Calculated properties

oxygen vacancy with 2 incorporated hydrogen atoms near the interface of amorphous HfO<sub>2</sub> on amorphous InGa<sub>3</sub>Zn<sub>2</sub>O<sub>8</sub>, within non-crystalline HfO<sub>2</sub>, 1.0 Å from interface no. 1
functional: HISS
remark: one site in one model; the passivant doesn't stay bonded at the defect; includes a wider rearrangement of the stack; the same calculation in HSE06 missed its lab check
Fermi level above the amorphous InGa<sub>3</sub>Zn<sub>2</sub>O<sub>8</sub> VBM at which charge states +4 and +2 have equal formation energy: 3.81 eV

an O vacancy with added S near the interface of amorphous Al2O3 on amorphous InGa3Zn2O8, 0.7 Å into the amorphous Al2O3 from interface 1
functional: HISS
remark: one site in one model; includes a wider rearrangement of the stack; an unsure charge correction; its depth differs with its charge; the same calculation in HSE06 missed its lab check
Fermi level above the amorphous InGa<sub>3</sub>Zn<sub>2</sub>O<sub>8</sub> VBM at which charge states +4 and +3 have equal formation energy: 1.32 eV
Fermi level above the amorphous InGa<sub>3</sub>Zn<sub>2</sub>O<sub>8</sub> VBM at which charge states +3 and +2 have equal formation energy: 1.68 eV